Simulation summary

When NaTl₄Np₃O₁₂ (#139) is calculated with r²SCAN+U, the nearest-neighbour bond length d(Np–O) is 1.86 Å, the nearest-neighbour bond length d(Na–O) is 2.46 Å and the nearest-neighbour bond length d(Tl–O) is 3.06 Å.

We ran r2SCAN on SnO (#19) and found that its nearest-neighbour bond length d(Sn–O) is 2.08 Å.

We ran r²SCAN+U on InMoO₄ (#15) and found that its nearest-neighbour bond length d(Mo–O) is 1.86 Å and its nearest-neighbour bond length d(In–O) is 2.16 Å.

When La₂Pd₄Au₂Ge (#139) is calculated with r2SCAN, the nearest-neighbour bond length d(Pd–Ge) is 2.45 Å, the nearest-neighbour bond length d(Au–Ge) is 2.63 Å and the nearest-neighbour bond length d(La–Au) is 3.17 Å.

We ran r2SCAN on Ti₄Ni₂Pt₃ (#12) and found that its nearest-neighbour bond length d(Ti–Ni) is 2.60 Å and its nearest-neighbour bond length d(Ti–Pt) is 2.61 Å.

When Mg₃ZrPt₄ (#51) is calculated with r2SCAN, the nearest-neighbour bond length d(Mg–Pt) is 2.73 Å and the nearest-neighbour bond length d(Zr–Pt) is 2.81 Å.

We ran r²SCAN+U on Cs₂Cu₃ZrF₁₂ (#11) and found that its nearest-neighbour bond length d(Cu–F) is 1.89 Å, its nearest-neighbour bond length d(Zr–F) is 2.01 Å and its nearest-neighbour bond length d(Cs–F) is 2.98 Å.

We ran r²SCAN+rVV10 on Rb₃Mg₂Br₂Cl₅ (#139) and found that its nearest-neighbour bond length d(Mg–Cl) is 2.49 Å, its nearest-neighbour bond length d(Mg–Br) is 2.66 Å and its nearest-neighbour bond length d(Rb–Cl) is 3.41 Å.

We ran r2SCAN on Cu2Ga2TeSe3 (C2) and found that its nearest-neighbour bond length d(Cu–Se) is 2.41 Å, its nearest-neighbour bond length d(Ga–Se) is 2.44 Å and its nearest-neighbour bond length d(Cu–Te) is 2.55 Å.

When Ba₄CuRe₂O₁₂ (#12) is calculated with r2SCAN, the nearest-neighbour bond length d(Re–O) is 1.81 Å, the nearest-neighbour bond length d(Cu–O) is 2.01 Å and the nearest-neighbour bond length d(Ba–O) is 2.70 Å.

When AuSn (#11) is calculated with r2SCAN, the nearest-neighbour bond length d(Au–Sn) is 2.81 Å.

When Li₂MnGeBr₆ (#146) is calculated with r²SCAN+U+rVV10, the nearest-neighbour bond length d(Li–Br) is 2.66 Å, the nearest-neighbour bond length d(Mn–Br) is 2.66 Å and the nearest-neighbour bond length d(Ge–Br) is 2.75 Å.

When V₁₂FePt₃ (#47) is calculated with r2SCAN, the distance between nearest vanadium atoms is 2.30 Å, the nearest-neighbour bond length d(V–Fe) is 2.60 Å and the nearest-neighbour bond length d(V–Pt) is 2.66 Å.

When FrClF₄ (#71) is calculated with r2SCAN, the nearest-neighbour bond length d(Cl–F) is 1.81 Å and the nearest-neighbour bond length d(Fr–F) is 3.07 Å.

We ran r2SCAN on YRu₂AlC (#63) and found that its nearest-neighbour bond length d(Ru–C) is 1.85 Å, its nearest-neighbour bond length d(Ru–Al) is 2.51 Å and its nearest-neighbour bond length d(Y–C) is 2.71 Å.

We ran r²SCAN+rVV10 on Cs₂PaSI₅ (#107) and found that its nearest-neighbour bond length d(Pa–S) is 2.39 Å, its nearest-neighbour bond length d(Pa–I) is 3.01 Å and its nearest-neighbour bond length d(Cs–I) is 4.08 Å.

When LiTiMoO₄ (#63) is calculated with r²SCAN+U, the nearest-neighbour bond length d(Ti–O) is 1.78 Å, the nearest-neighbour bond length d(Li–O) is 1.90 Å and the nearest-neighbour bond length d(Mo–O) is 2.10 Å.

We ran r²SCAN+rVV10 on C₁₀H₁₈BaN₂O₁₈ (#12) and found that its nearest-neighbour bond length d(O–H) is 0.98 Å, its nearest-neighbour bond length d(N–H) is 1.03 Å, its nearest-neighbour bond length d(C–H) is 1.09 Å, its nearest-neighbour bond length d(C–O) is 1.22 Å and its nearest-neighbour bond length d(Ba–O) is 2.76 Å.

We ran r2SCAN on BaSr3Zn8 (P3m1) and found that its distance between nearest zinc atoms is 2.66 Å, its nearest-neighbour bond length d(Sr–Zn) is 3.25 Å and its nearest-neighbour bond length d(Ba–Zn) is 3.31 Å.

When Fe₂Ni₅Pd₂ (#12) is calculated with r2SCAN, the nearest-neighbour bond length d(Fe–Ni) is 2.41 Å and the nearest-neighbour bond length d(Ni–Pd) is 2.53 Å.

We ran r2SCAN on YMgIn2 (P4/mmm) and found that its nearest-neighbour bond length d(Mg–In) is 3.22 Å and its nearest-neighbour bond length d(Y–In) is 3.22 Å.

When VNi₆Ir (#38) is calculated with r2SCAN, the distance between nearest nickel atoms is 2.46 Å and the nearest-neighbour bond length d(V–Ir) is 2.47 Å.

When RbLiTeO₄ (#82) is calculated with r2SCAN, the nearest-neighbour bond length d(Te–O) is 1.82 Å, the nearest-neighbour bond length d(Li–O) is 1.94 Å and the nearest-neighbour bond length d(Rb–O) is 2.92 Å.

We ran r²SCAN+rVV10 on Rb₃I₂Br (#71) and found that its nearest-neighbour bond length d(Rb–Br) is 3.45 Å and its nearest-neighbour bond length d(Rb–I) is 3.59 Å.

We ran r²SCAN+rVV10 on C6H6NO6PZn (P21/m) and found that its nearest-neighbour bond length d(H–O) is 0.98 Å, its nearest-neighbour bond length d(H–C) is 1.08 Å, its nearest-neighbour bond length d(C–O) is 1.23 Å, its nearest-neighbour bond length d(N–C) is 1.34 Å, its distance between nearest carbon atoms is 1.38 Å and its nearest-neighbour bond length d(P–O) is 1.52 Å.

When Rb3AmV2O8 (P-3m1) is calculated with r2SCAN, the nearest-neighbour bond length d(V–O) is 1.65 Å, the nearest-neighbour bond length d(Am–O) is 2.33 Å and the nearest-neighbour bond length d(Rb–O) is 2.72 Å.

We ran r2SCAN on MgHf₄SnC₂ (#187) and found that its nearest-neighbour bond length d(Hf–C) is 2.27 Å, its nearest-neighbour bond length d(Hf–Sn) is 3.07 Å and its nearest-neighbour bond length d(Mg–Hf) is 3.27 Å.

We ran r2SCAN on V₆CoRu (#200) and found that its distance between nearest vanadium atoms is 2.31 Å, its nearest-neighbour bond length d(V–Co) is 2.61 Å and its nearest-neighbour bond length d(V–Ru) is 2.63 Å.

We ran r2SCAN on Mg₃CuAu₄ (#123) and found that its nearest-neighbour bond length d(Cu–Au) is 2.71 Å and its nearest-neighbour bond length d(Mg–Au) is 2.78 Å.

We ran r2SCAN on CrGeON (#26) and found that its nearest-neighbour bond length d(Ge–O) is 1.77 Å, its nearest-neighbour bond length d(Ge–N) is 1.83 Å and its nearest-neighbour bond length d(Cr–N) is 2.03 Å.

When SrCa₇Mn₇TiO₂₁ (#1) is calculated with r²SCAN+U, the nearest-neighbour bond length d(Ti–O) is 1.79 Å, the nearest-neighbour bond length d(Mn–O) is 1.88 Å, the nearest-neighbour bond length d(Ca–O) is 2.25 Å and the nearest-neighbour bond length d(Sr–O) is 2.48 Å.

We ran r2SCAN on LaRhF6 (Fm-3m) and found that its nearest-neighbour bond length d(Rh–F) is 1.97 Å and its nearest-neighbour bond length d(La–F) is 2.32 Å.